First-principles data

Rb3Fe2Cl9 (rubidium iron chloride) (P-3m1, trigonal)
functional: r2SCAN+U+rVV10
average Bader charge of Rb: 0.88 e
average Bader charge of Fe: 1.66 e
average Bader charge of Cl: -0.66 e

La3Pd2Zn2Si4 (Immm)
functional: r²SCAN
44 component of the elastic stiffness tensor in Voigt notation: 51.6 GPa
55 component of the elastic stiffness tensor in Voigt notation: 45.4 GPa
66 component of the elastic stiffness tensor in Voigt notation: 46.4 GPa

Ca2NiIr3Sb4 (P-4m2)
functional: r²SCAN
electronic density of states N(EF) with SO coupling: 0.49 per eV per atom

KMn(CO3)F (P-6c2, hexagonal)
functional: r2SCAN+U
11 component of the elastic stiffness tensor in Voigt notation: 79.2 GPa
12 component of the elastic stiffness tensor in Voigt notation: 39.1 GPa
13 component of the elastic stiffness tensor in Voigt notation: 32.3 GPa
33 component of the elastic stiffness tensor in Voigt notation: 105 GPa
44 component of the elastic stiffness tensor in Voigt notation: 16.4 GPa

MgNiAl3 (Pnma)
functional: r²SCAN
unscreened free-carrier plasma energy ħω_p: 4.22 eV
minimum unscreened plasma energy over polarizations: 3.28 eV
lowest volume plasmon energy Ep: 15.52 eV
localised surface plasmon Q factor (−ε1/ε2) for 633 nm light: 0.39
percentage of solar radiation absorbed by an opaque slab: 30 %
visible light transmission (VLT) through a 10 nm film: 16 %

Sc3MgRh (C2/m)
functional: r²SCAN
Vzz at the Mg nucleus: 0.35 ×10²¹ V/m²
EFG asymmetry parameter η at the Mg site: 0.25
modulus of the magnesium nuclear quadrupole coupling e²Qq/h: 1.71 MHz
highest Mg NQR frequency: 0.506 MHz
Vzz at the Rh nucleus: -2.31 ×10²¹ V/m²
EFG asymmetry parameter η at the Rh site: 0.67

intermetallic TiNi2Pt8 (C2/m, monoclinic)
functional: r²SCAN
volume: 14.5 Å3/atom

BaSc2Bi2O (P4/mmm)
functional: r2SCAN+rVV10
11 component of the elastic stiffness tensor in Voigt notation: 129 GPa
12 component of the elastic stiffness tensor in Voigt notation: 48.6 GPa
13 component of the elastic stiffness tensor in Voigt notation: 33.0 GPa
33 component of the elastic stiffness tensor in Voigt notation: 71.1 GPa
44 component of the elastic stiffness tensor in Voigt notation: 30.5 GPa
66 component of the elastic stiffness tensor in Voigt notation: 59.6 GPa